When diffusion of Zn-site In via Zn vacancies in zinc-blende ZnS (path: the lowest for long-range travel, charge -1) is calculated with DFT-r2SCAN (remark: a rival form or path lies close; not checked against measurements), the migration barrier at a hydrostatic volume change of -1.5% is 1.429 eV, the migration barrier at a hydrostatic volume change of +1.5% is 1.389 eV, the migration barrier at -2% biaxial strain in the (001) plane in the most favourable orientation is 1.302 eV, the migration barrier at +2% biaxial strain in the (001) plane in the most favourable orientation is 1.328 eV, the migration barrier at -1% strain under uniaxial stress along [110] in the most favourable orientation is 1.370 eV and the migration barrier at +1% strain under uniaxial stress along [110] in the most favourable orientation is 1.391 eV.
When Au migration by the interstitial mechanism in zinc-blende GaP (F-43m) (path: the lowest for long-range travel, charge -1) is calculated with DFT-r2SCAN (remark: a rival form or path lies close; not checked against measurements), the migration barrier at a hydrostatic volume change of -1.5% is 1.071 eV, the migration barrier at a hydrostatic volume change of +1.5% is 1.100 eV, the migration barrier at +2% biaxial strain in the (001) plane in the most favourable orientation is 1.075 eV, the migration barrier at -1% strain under uniaxial stress along [110] in the most favourable orientation is 1.050 eV and the migration barrier at +1% strain under uniaxial stress along [110] in the most favourable orientation is 1.066 eV.
We ran DFT-r2SCAN on Sᵢ diffusion in periclase (magnesium oxide) (path: the lowest for long-range travel, charge 0) (remark: a rival form or path lies close; not checked against measurements) and found that its migration barrier at a hydrostatic volume change of -1.5% is 1.042 eV, its migration barrier at a hydrostatic volume change of +1.5% is 1.045 eV, its migration barrier at -2% biaxial strain in the (001) plane in the most favourable orientation is 0.764 eV, its migration barrier at +2% biaxial strain in the (001) plane in the most favourable orientation is 0.750 eV, its migration barrier at -1% strain under uniaxial stress along [110] in the most favourable orientation is 1.052 eV and its migration barrier at +1% strain under uniaxial stress along [110] in the most favourable orientation is 0.926 eV.
We ran DFT-r2SCAN on Ca migration by the interstitial mechanism in rhombohedral LaAlO3 (R-3c) (path: the lowest for long-range travel along one line, charge +2) (remark: rough, as the host's stress is far from linear; a rival form or path lies close; an unconfirmed saddle; not checked against measurements) and found that its migration barrier at a hydrostatic volume change of -1.5% is 1.477 eV, its migration barrier at a hydrostatic volume change of +1.5% is 1.352 eV, its migration barrier at +2% biaxial strain in the (001) plane is 0.957 eV, its migration barrier at -1% strain under uniaxial stress along [100] in the most favourable orientation is 1.488 eV and its migration barrier at +1% strain under uniaxial stress along [100] in the most favourable orientation is 1.247 eV.
We ran DFT-r2SCAN on Bᵢ diffusion in wurtzite beryllium oxide (path: the lowest for long-range travel, charge +3) (remark: depends on the cell's size; not checked against measurements) and found that its migration barrier at a hydrostatic volume change of -1.5% is 1.967 eV, its migration barrier at a hydrostatic volume change of +1.5% is 1.659 eV, its migration barrier at -2% biaxial strain in the (001) plane is 2.119 eV, its migration barrier at +2% biaxial strain in the (001) plane is 1.480 eV, its migration barrier at -1% strain under uniaxial stress along [100] in the most favourable orientation is 1.873 eV and its migration barrier at +1% strain under uniaxial stress along [100] in the most favourable orientation is 1.729 eV.
We ran DFT-r2SCAN on Moᵢ diffusion in zircon-type hafnium silicate (path: the lowest for long-range travel along one line, charge +2) (remark: the supercell may bias an open shell's anisotropy; not checked against measurements) and found that its migration barrier at a hydrostatic volume change of -1.5% is 1.137 eV, its migration barrier at a hydrostatic volume change of +1.5% is 1.014 eV, its migration barrier at -2% biaxial strain in the (001) plane is 1.338 eV, its migration barrier at +2% biaxial strain in the (001) plane is 0.787 eV, its migration barrier at -1% strain under uniaxial stress along [100] in the most favourable orientation is 1.196 eV and its migration barrier at +1% strain under uniaxial stress along [100] in the most favourable orientation is 1.060 eV.
When diffusion of Ta-site Zr via Ta vacancies in tantalum (Im3̄m) (path: the lowest for long-range travel) is calculated with DFT-PBEsol (remark: this method missed its lab check), the migration barrier at a hydrostatic volume change of -1.5% is 0.822 eV, the migration barrier at a hydrostatic volume change of +1.5% is 0.800 eV, the migration barrier at -2% biaxial strain in the (110) plane in the most favourable orientation is 0.805 eV, the migration barrier at +2% biaxial strain in the (110) plane in the most favourable orientation is 0.785 eV, the migration barrier at -1% strain under uniaxial stress along [100] in the most favourable orientation is 0.798 eV and the migration barrier at +1% strain under uniaxial stress along [100] in the most favourable orientation is 0.800 eV.
We ran DFT-r2SCAN on Crᵢ diffusion in theta-alumina (path: the lowest for long-range travel along one line, charge 0) (remark: a rival form or path lies close; the supercell may bias an open shell's anisotropy; not checked against measurements) and found that its migration barrier at a hydrostatic volume change of -1.5% is 0.084 eV, its migration barrier at a hydrostatic volume change of +1.5% is 0.091 eV, its migration barrier at -2% biaxial strain in the (001) plane is 0.052 eV, its migration barrier at +2% biaxial strain in the (001) plane is 0.135 eV, its migration barrier at -1% strain under uniaxial stress along [100] is 0.087 eV and its migration barrier at +1% strain under uniaxial stress along [100] is 0.086 eV.
When P migration by the vacancy mechanism in 3C-SiC (F-43m) (path: the lowest for long-range travel, on Si's site, paired with a vacancy of Si, charge 0) is calculated with DFT-r2SCAN (remark: a rival form or path lies close; not checked against measurements), the migration barrier at a hydrostatic volume change of -1.5% is 4.673 eV, the migration barrier at a hydrostatic volume change of +1.5% is 4.279 eV, the migration barrier at -2% biaxial strain in the (001) plane in the most favourable orientation is 4.637 eV, the migration barrier at +2% biaxial strain in the (001) plane in the most favourable orientation is 3.988 eV, the migration barrier at -1% strain under uniaxial stress along [110] in the most favourable orientation is 4.631 eV and the migration barrier at +1% strain under uniaxial stress along [110] in the most favourable orientation is 4.448 eV.
We ran DFT-r2SCAN on Zrᵢ diffusion in alpha-quartz germanium dioxide (P3₁21) (path: the lowest for long-range travel along one line, charge +4) (remark: a rival form or path lies close; not checked against measurements) and found that its migration barrier at a hydrostatic volume change of -1.5% is 0.930 eV, its migration barrier at a hydrostatic volume change of +1.5% is 0.899 eV, its migration barrier at -2% biaxial strain in the (001) plane is 1.012 eV, its migration barrier at +2% biaxial strain in the (001) plane is 0.798 eV, its migration barrier at -1% strain under uniaxial stress along [100] in the most favourable orientation is 0.910 eV and its migration barrier at +1% strain under uniaxial stress along [100] in the most favourable orientation is 0.888 eV.